| formula | symmetry | method | lattice constant a [angstrom] | lattice parameter c [angstrom] |
|---|---|---|---|---|
| La6PbSn | P4/mmm | DFT (PBE) | 5.072 | 10.16 |